Relaxed structures from a DFT study of Cu on Ga's site at the Sb core of the 90° Shockley partial in GaSb (F-43m)

They can include metastable forms and reference structures, such as a clean host or a free molecule. Learned potentials proposed many of the starting structures, and made any amorphous part.

The defect in the dipole's cell (CuGa287Sb288), relaxed in r2SCAN:
576
Lattice="21.2393 -21.3152 0.0118 23.7565 21.3152 -0.032 0 0 17.3492" pbc="T T T"
Sb 22.11 -18.205 0.015
Ga 24.588 -17.31 0.014
Sb 16.947 -14.657 0.029
Sb 24.476 -14.651 0.009
Ga 19.448 -13.763 0.016
Ga 26.944 -13.718 0.003
Sb 11.88 -11.099 0.02
Sb 19.43 -11.094 0.011
Sb 26.912 -11.075 0
Ga 21.936 -10.211 0.005
Sb 29.425 -7.562 -0.005
Sb 21.976 -7.547 0.006
Ga 24.482 -6.657 0.001
Ga 31.917 -6.695 0.016
Ga 9.311 -6.621 0.017
Ga 16.977 -6.646 0
Sb 9.216 -3.952 0.018
Sb 24.607 -3.995 0.001
Sb 31.971 -4.047 0.016
Ga 4.152 -3.103 0.018
Ga 19.652 -3.107 -0.001
Ga 27.117 -3.096 -0.007
Sb 20.009 -0.458 -0.001
Ga 1.222 0.451 0.033
Sb 22.859 3.105 -0.005
Sb 15.522 3.234 -0.001
Ga 25.385 4.009 -0.006
Ga 40.775 3.981 -0.023
Ga 18 4.056 -0.002
Sb 33.125 6.586 0.031
Sb 18.073 6.691 0.005
Sb 25.511 6.668 -0.002
Ga 28.038 7.541 0.004
Ga 20.559 7.565 -0.004
Sb 13.123 10.184 -0.016
Sb 20.581 10.213 0.002
Sb 28.075 10.209 0
Ga 15.61 11.049 0.025
Ga 23.071 11.108 -0.007
Ga 30.596 11.091 0.015
Sb 23.028 13.766 -0.01
Sb 30.563 13.766 -0.004
Ga 18.057 14.579 -0.015
Ga 25.523 14.655 -0.011
Sb 25.41 17.316 -0.018
Ga 20.402 18.188 -0.018
Sb 3.767 -0.446 0.098
Ga 8.595 0.434 0.079
Sb 38.286 3.089 0.132
Ga 33.101 3.879 0.14
Ga 35.667 7.515 0.058
Sb 15.583 13.685 0.067
Ga 34.469 -3.233 0.191
Ga 14.95 0.672 0.333
Sb 34.991 -0.663 0.719
Ga 12.659 0.661 1.337
Sb 37.644 -0.634 1.915
Sb 13.228 -3.858 2.004
Sb 11.877 3.153 2.025
Sb 30.623 -11.097 2.146
Ga 13.173 -6.551 2.096
Ga 15.854 -3.046 2.141
Sb 31.112 -0.503 2.12
Sb 23.728 -0.443 2.149
Ga 26.279 0.461 2.091
Ga 42.5 0.483 2.138
Ga 7.029 4.057 2.122
Ga 14.291 4.144 2.132
Ga 9.414 7.59 2.101
Sb 21.65 17.291 2.15
Ga 24.121 18.198 2.148
Sb 18.357 -18.185 2.178
Ga 20.849 -17.303 2.182
Sb 20.732 -14.645 2.177
Sb 28.182 -14.619 2.154
Ga 15.571 -13.819 2.18
Ga 23.224 -13.761 2.173
Sb 15.644 -11.119 2.171
Sb 23.188 -11.102 2.17
Ga 33.125 -10.282 2.16
Ga 10.634 -10.165 2.194
Ga 18.155 -10.213 2.179
Ga 25.677 -10.205 2.171
Sb 33.114 -7.656 2.165
Sb 25.707 -7.552 2.169
Sb 10.636 -7.464 2.181
Sb 18.206 -7.535 2.185
Ga 20.73 -6.659 2.176
Ga 28.202 -6.673 2.16
Sb 5.457 -3.968 2.195
Sb 20.863 -3.993 2.182
Sb 28.3 -4.018 2.161
Ga 30.794 -3.152 2.185
Ga 38.003 -3.243 2.165
Ga 23.389 -3.094 2.167
Ga 7.967 -3.023 2.229
Sb 16.409 -0.427 2.242
Ga 18.902 0.448 2.2
Ga 5.077 0.458 2.249
Sb 4.591 3.103 2.171
Sb 19.153 3.105 2.171
Sb 26.64 3.107 2.15
Cu 36.891 3.854 2.153
Ga 21.65 4 2.167
Ga 29.215 3.96 2.158
Sb 36.874 6.428 2.155
Sb 29.311 6.638 2.163
Sb 21.771 6.658 2.166
Sb 14.352 6.757 2.17
Ga 31.866 7.489 2.205
Ga 16.851 7.56 2.174
Ga 24.272 7.559 2.166
Sb 16.856 10.194 2.189
Sb 24.313 10.221 2.166
Sb 31.879 10.192 2.179
Ga 19.336 11.088 2.171
Ga 26.822 11.111 2.166
Sb 19.293 13.735 2.169
Sb 26.794 13.777 2.161
Ga 21.77 14.638 2.16
Ga 29.304 14.678 2.168
Sb 23.765 20.856 2.157
Ga 35.589 -6.802 2.275
Sb 34.415 3.023 2.3
Sb 35.562 -4.174 2.375
Sb 7.667 -0.359 2.413
Ga 33.53 0.527 2.603
Sb 12.668 -0.376 3.87
Ga 12.074 -2.975 4.226
Sb 41.216 -0.463 4.244
Ga 29.873 0.451 4.234
Ga 38.657 0.528 4.207
Sb 38.248 3.145 4.183
Ga 10.674 4.105 4.224
Sb 22.117 -18.202 4.347
Sb 16.945 -14.669 4.325
Sb 24.468 -14.655 4.342
Ga 19.446 -13.774 4.34
Ga 26.949 -13.768 4.337
Sb 19.433 -11.106 4.339
Sb 26.898 -11.12 4.335
Ga 29.382 -10.251 4.32
Ga 14.388 -10.163 4.323
Ga 21.938 -10.22 4.338
Sb 21.981 -7.557 4.337
Sb 29.378 -7.619 4.328
Sb 14.41 -7.466 4.303
Ga 31.879 -6.844 4.333
Ga 24.482 -6.658 4.335
Sb 31.882 -4.229 4.328
Sb 24.606 -4.001 4.33
Ga 19.618 -3.085 4.347
Ga 27.111 -3.106 4.325
Sb 27.384 -0.454 4.3
Ga 1.241 0.459 4.327
Sb 15.441 3.104 4.278
Sb 22.873 3.106 4.332
Sb 8.202 3.226 4.323
Ga 17.928 3.985 4.333
Ga 25.401 4.004 4.322
Ga 40.769 3.969 4.316
Sb 18.041 6.641 4.342
Sb 10.652 6.735 4.256
Sb 25.526 6.67 4.328
Ga 20.533 7.532 4.333
Ga 35.669 7.496 4.271
Ga 13.128 7.6 4.337
Ga 28.054 7.554 4.324
Sb 13.117 10.223 4.341
Sb 20.567 10.186 4.334
Sb 28.099 10.231 4.328
Ga 23.056 11.092 4.334
Ga 30.625 11.136 4.335
Sb 23.017 13.75 4.33
Sb 30.626 13.83 4.329
Ga 18.056 14.603 4.346
Ga 25.51 14.641 4.327
Sb 25.387 17.3 4.318
Ga 20.409 18.207 4.314
Ga 24.594 -17.306 4.35
Sb 11.882 -11.112 4.356
Ga 16.952 -6.609 4.35
Ga 9.393 -6.502 4.358
Sb 39.214 -4.066 4.356
Sb 17.046 -3.933 4.361
Sb 9.412 -3.788 4.359
Ga 4.119 -3.117 4.352
Sb 3.752 -0.457 4.352
Sb 19.989 -0.437 4.42
Ga 15.153 0.431 4.391
Ga 22.54 0.454 4.356
Sb 30.44 3.063 4.356
Ga 33.079 3.871 4.406
Sb 33.119 6.58 4.4
Ga 15.621 11.035 4.367
Sb 15.603 13.662 4.405
Ga 34.29 -3.269 4.538
Ga 8.783 0.658 4.682
Sb 33.798 -0.677 5.049
Ga 11.067 0.648 5.691
Sb 31.151 -0.669 6.256
Sb 37.669 -0.497 6.418
Ga 42.485 0.46 6.411
Sb 11.823 3.138 6.373
Ga 9.423 7.576 6.443
Sb 18.353 -18.202 6.503
Ga 20.847 -17.312 6.517
Sb 20.724 -14.653 6.512
Sb 28.18 -14.611 6.522
Ga 15.688 -13.761 6.494
Ga 23.218 -13.771 6.514
Sb 15.666 -11.082 6.49
Sb 23.179 -11.111 6.51
Sb 30.626 -11.102 6.487
Ga 10.632 -10.171 6.518
Ga 18.181 -10.204 6.504
Ga 25.668 -10.221 6.501
Ga 33.115 -10.249 6.521
Sb 25.691 -7.57 6.505
Sb 33.108 -7.623 6.529
Sb 10.635 -7.472 6.524
Sb 18.223 -7.537 6.501
Ga 20.745 -6.659 6.504
Ga 28.185 -6.71 6.5
Ga 13.169 -6.556 6.491
Sb 28.252 -4.066 6.501
Sb 5.432 -4.002 6.511
Sb 20.876 -3.999 6.501
Sb 13.217 -3.86 6.479
Ga 30.743 -3.268 6.477
Ga 37.961 -3.157 6.504
Ga 23.402 -3.1 6.502
Ga 7.929 -3.048 6.507
Sb 23.752 -0.452 6.514
Ga 26.262 0.477 6.491
Sb 4.59 3.118 6.509
Sb 19.129 3.093 6.506
Sb 26.62 3.12 6.504
Ga 14.307 4.006 6.462
Ga 21.641 3.987 6.497
Ga 29.175 3.999 6.49
Ga 37.097 3.954 6.46
Ga 7.041 4.069 6.519
Sb 21.765 6.649 6.502
Sb 36.941 6.635 6.479
Sb 14.331 6.656 6.486
Sb 29.294 6.665 6.504
Ga 16.82 7.526 6.51
Ga 24.272 7.544 6.496
Ga 31.84 7.53 6.525
Sb 16.845 10.169 6.533
Sb 24.31 10.207 6.5
Sb 31.869 10.218 6.515
Ga 19.331 11.06 6.503
Ga 26.819 11.093 6.497
Sb 19.301 13.706 6.498
Sb 26.783 13.758 6.493
Ga 21.769 14.644 6.496
Ga 29.291 14.65 6.492
Sb 21.655 17.302 6.486
Ga 24.13 18.207 6.488
Sb 23.795 20.869 6.465
Ga 35.596 -6.794 6.578
Sb 35.565 -4.165 6.644
Ga 15.809 -3.008 6.553
Sb 7.334 -0.431 6.613
Ga 4.853 0.455 6.557
Ga 18.676 0.451 6.58
Sb 34.541 3.075 6.612
Sb 16.073 -0.347 6.736
Ga 35.24 0.501 6.933
Sb 11.065 -0.41 8.204
Ga 38.897 0.437 8.545
Ga 30.147 0.452 8.54
Sb 14.442 -7.519 8.639
Sb 39.205 -4.099 8.65
Ga 11.719 -3.006 8.552
Sb 27.556 -0.455 8.593
Sb 41.384 -0.467 8.621
Sb 30.486 3.094 8.631
Ga 10.688 4.087 8.558
Sb 10.643 6.715 8.611
Ga 13.131 7.556 8.65
Sb 22.117 -18.205 8.686
Ga 24.594 -17.309 8.687
Sb 24.477 -14.651 8.682
Sb 16.961 -14.644 8.678
Ga 19.467 -13.758 8.685
Ga 26.945 -13.718 8.677
Sb 11.882 -11.106 8.693
Sb 19.433 -11.091 8.682
Sb 26.912 -11.075 8.674
Ga 14.403 -10.202 8.664
Ga 21.94 -10.209 8.679
Ga 29.406 -10.208 8.656
Sb 29.424 -7.562 8.669
Sb 21.978 -7.546 8.68
Ga 24.485 -6.656 8.676
Ga 31.917 -6.698 8.69
Ga 9.311 -6.622 8.692
Ga 16.977 -6.649 8.673
Sb 9.216 -3.953 8.694
Sb 17.102 -3.985 8.668
Sb 24.61 -3.993 8.676
Sb 31.967 -4.049 8.689
Ga 4.152 -3.103 8.693
Ga 19.651 -3.109 8.674
Ga 27.121 -3.095 8.667
Sb 20.01 -0.459 8.675
Ga 1.226 0.451 8.706
Ga 22.524 0.457 8.658
Sb 8.266 3.112 8.659
Sb 22.858 3.105 8.672
Sb 38.346 3.06 8.668
Sb 15.521 3.234 8.674
Ga 33.101 3.9 8.727
Ga 25.385 4.009 8.67
Ga 40.842 4.007 8.659
Ga 17.999 4.057 8.673
Sb 33.108 6.598 8.694
Sb 18.072 6.691 8.68
Sb 25.511 6.667 8.673
Ga 28.038 7.542 8.674
Ga 35.644 7.507 8.652
Ga 20.559 7.566 8.671
Sb 13.123 10.184 8.658
Sb 20.581 10.213 8.677
Sb 28.073 10.209 8.674
Ga 15.61 11.049 8.7
Ga 23.071 11.108 8.668
Ga 30.594 11.09 8.685
Sb 15.583 13.685 8.74
Sb 23.029 13.765 8.665
Sb 30.563 13.765 8.671
Ga 18.057 14.577 8.658
Ga 25.524 14.655 8.664
Sb 25.411 17.315 8.656
Ga 20.402 18.185 8.656
Sb 3.769 -0.446 8.773
Ga 8.596 0.434 8.754
Ga 34.468 -3.252 8.861
Ga 14.95 0.673 9.008
Sb 34.989 -0.674 9.366
Ga 12.658 0.661 10.012
Sb 37.626 -0.658 10.59
Sb 13.228 -3.861 10.679
Sb 11.875 3.152 10.7
Sb 28.182 -14.619 10.828
Ga 23.231 -13.758 10.848
Sb 15.645 -11.113 10.846
Sb 23.191 -11.1 10.844
Sb 30.623 -11.097 10.82
Ga 33.124 -10.284 10.835
Ga 25.68 -10.203 10.846
Sb 33.112 -7.659 10.84
Sb 25.71 -7.55 10.844
Ga 28.205 -6.671 10.835
Ga 13.174 -6.555 10.77
Sb 28.304 -4.015 10.836
Ga 38.003 -3.271 10.841
Ga 23.39 -3.094 10.841
Ga 15.854 -3.047 10.816
Sb 31.11 -0.496 10.796
Sb 23.731 -0.443 10.824
Ga 26.284 0.461 10.765
Ga 42.506 0.472 10.812
Sb 4.594 3.103 10.845
Sb 19.151 3.105 10.845
Sb 26.646 3.107 10.825
Ga 36.951 3.849 10.839
Ga 21.648 4 10.841
Ga 29.224 3.962 10.834
Ga 7.032 4.057 10.796
Ga 14.289 4.145 10.807
Sb 29.308 6.639 10.837
Sb 36.883 6.561 10.831
Sb 21.771 6.658 10.841
Sb 14.352 6.757 10.845
Ga 9.413 7.589 10.776
Ga 16.85 7.56 10.849
Ga 24.272 7.559 10.841
Sb 24.313 10.221 10.841
Ga 19.336 11.087 10.845
Ga 26.821 11.111 10.84
Sb 19.293 13.735 10.843
Sb 26.794 13.777 10.836
Ga 21.77 14.637 10.835
Ga 29.304 14.677 10.843
Sb 21.652 17.291 10.824
Ga 24.124 18.195 10.822
Sb 23.772 20.854 10.832
Sb 18.386 -18.192 10.852
Ga 20.874 -17.297 10.856
Sb 20.74 -14.642 10.852
Ga 15.654 -13.808 10.854
Ga 10.632 -10.173 10.868
Ga 18.165 -10.214 10.854
Sb 10.637 -7.47 10.856
Sb 18.206 -7.537 10.86
Ga 35.588 -6.809 10.95
Ga 20.732 -6.66 10.851
Sb 5.458 -3.969 10.87
Sb 20.863 -3.994 10.857
Ga 30.799 -3.151 10.862
Ga 7.967 -3.022 10.903
Sb 16.409 -0.429 10.916
Ga 18.901 0.448 10.874
Ga 5.079 0.459 10.924
Ga 31.859 7.493 10.881
Sb 16.856 10.194 10.864
Sb 31.876 10.193 10.854
Sb 34.296 3.012 10.969
Sb 35.557 -4.18 11.051
Sb 7.668 -0.358 11.088
Ga 33.56 0.446 11.292
Sb 12.668 -0.376 12.544
Ga 12.074 -2.976 12.899
Sb 41.224 -0.464 12.921
Ga 29.879 0.451 12.917
Ga 38.646 0.455 12.877
Ga 10.673 4.105 12.899
Sb 10.652 6.735 12.931
Sb 22.125 -18.202 13.025
Ga 24.601 -17.304 13.025
Sb 16.959 -14.657 13.025
Sb 24.47 -14.654 13.019
Ga 19.466 -13.769 13.02
Ga 26.95 -13.767 13.012
Sb 11.883 -11.117 13.033
Sb 19.436 -11.103 13.018
Sb 26.899 -11.119 13.01
Ga 29.383 -10.251 12.995
Ga 14.392 -10.169 13.008
Ga 21.942 -10.218 13.014
Sb 21.983 -7.556 13.013
Sb 29.379 -7.618 13.004
Sb 14.409 -7.47 12.978
Ga 31.88 -6.844 13.008
Ga 24.484 -6.657 13.009
Ga 16.952 -6.612 13.026
Ga 9.392 -6.502 13.032
Sb 31.882 -4.228 13.007
Sb 39.215 -4.07 13.037
Sb 24.608 -3.999 13.005
Sb 17.045 -3.936 13.035
Sb 9.412 -3.788 13.033
Ga 4.12 -3.118 13.026
Ga 19.617 -3.086 13.021
Ga 27.114 -3.105 13.001
Sb 3.755 -0.457 13.027
Sb 27.388 -0.452 12.976
Ga 1.245 0.459 13.004
Ga 22.539 0.454 13.03
Sb 15.44 3.103 12.952
Sb 22.873 3.105 13.005
Sb 30.449 3.064 13.034
Sb 38.317 3.095 13
Sb 8.202 3.226 12.999
Ga 17.926 3.985 13.007
Ga 25.401 4.004 12.995
Ga 40.839 3.993 12.984
Sb 18.04 6.641 13.016
Sb 25.526 6.67 13.002
Ga 20.532 7.532 13.008
Ga 35.645 7.49 13.027
Ga 13.128 7.599 13.012
Ga 28.054 7.555 13.003
Sb 13.117 10.223 13.016
Sb 20.567 10.186 13.009
Sb 28.098 10.231 13.004
Ga 15.62 11.035 13.041
Ga 23.056 11.092 13.009
Ga 30.624 11.135 13.015
Sb 23.017 13.75 13.004
Sb 30.626 13.828 13.004
Ga 18.057 14.598 13.021
Ga 25.51 14.64 13.001
Sb 25.388 17.299 12.993
Ga 20.409 18.203 12.988
Sb 19.988 -0.437 13.094
Ga 15.152 0.431 13.065
Sb 33.102 6.586 13.086
Sb 15.602 13.662 13.082
Ga 34.292 -3.277 13.22
Ga 33.087 3.886 13.166
Ga 8.783 0.659 13.357
Sb 33.81 -0.683 13.753
Ga 11.067 0.648 14.365
Sb 31.152 -0.666 14.941
Sb 11.823 3.138 15.048
Sb 37.673 -0.501 15.113
Ga 42.485 0.459 15.1
Ga 14.307 4.005 15.137
Ga 9.423 7.576 15.118
Sb 23.795 20.868 15.138
Sb 18.356 -18.203 15.196
Ga 20.848 -17.312 15.19
Sb 20.724 -14.653 15.197
Sb 28.18 -14.611 15.197
Ga 15.689 -13.761 15.201
Ga 23.218 -13.771 15.191
Sb 15.666 -11.082 15.174
Sb 23.179 -11.111 15.187
Sb 30.626 -11.102 15.162
Ga 10.631 -10.171 15.202
Ga 18.181 -10.204 15.185
Ga 25.668 -10.22 15.176
Ga 33.116 -10.249 15.196
Sb 25.691 -7.569 15.18
Sb 33.109 -7.623 15.204
Sb 10.635 -7.472 15.195
Sb 18.224 -7.536 15.177
Ga 20.745 -6.659 15.179
Ga 28.186 -6.709 15.175
Ga 13.169 -6.556 15.167
Sb 28.253 -4.065 15.178
Sb 5.432 -4.002 15.185
Sb 20.876 -3.998 15.175
Sb 13.216 -3.861 15.153
Ga 30.743 -3.266 15.157
Ga 37.963 -3.159 15.185
Ga 23.402 -3.1 15.176
Ga 7.929 -3.048 15.181
Ga 15.808 -3.008 15.226
Sb 23.751 -0.451 15.187
Ga 4.853 0.456 15.232
Ga 26.26 0.477 15.166
Sb 4.59 3.118 15.186
Sb 19.129 3.093 15.18
Sb 26.621 3.12 15.174
Ga 21.641 3.987 15.17
Ga 29.176 3.998 15.174
Ga 7.04 4.069 15.195
Sb 21.765 6.65 15.176
Sb 36.943 6.637 15.202
Sb 14.331 6.655 15.16
Sb 29.295 6.664 15.182
Ga 16.82 7.526 15.185
Ga 24.271 7.544 15.171
Ga 31.841 7.528 15.234
Sb 16.845 10.169 15.208
Sb 24.31 10.207 15.174
Sb 31.869 10.216 15.193
Ga 19.331 11.059 15.178
Ga 26.819 11.093 15.174
Sb 19.301 13.706 15.175
Sb 26.783 13.758 15.168
Ga 21.768 14.644 15.17
Ga 29.291 14.65 15.167
Sb 21.655 17.302 15.162
Ga 24.13 18.207 15.162
Ga 35.597 -6.794 15.256
Sb 35.566 -4.165 15.328
Sb 7.334 -0.432 15.288
Ga 18.675 0.451 15.253
Sb 34.542 3.081 15.342
Ga 37.101 3.958 15.26
Sb 16.073 -0.347 15.409
Ga 35.249 0.505 15.641
Sb 11.065 -0.41 16.878
Ga 11.72 -3.006 17.226
Ga 30.135 0.456 17.228
Ga 38.905 0.508 17.212
Ga 10.688 4.087 17.233
Ga 14.399 -10.197 17.349
Ga 29.405 -10.207 17.33
Sb 14.442 -7.514 17.314
Sb 39.205 -4.098 17.331
Sb 17.103 -3.982 17.343
Sb 27.549 -0.457 17.268
Sb 41.37 -0.468 17.301
Ga 22.523 0.457 17.331
Sb 8.266 3.112 17.334
Sb 30.482 3.093 17.31
Sb 10.643 6.715 17.286
Ga 13.132 7.555 17.324
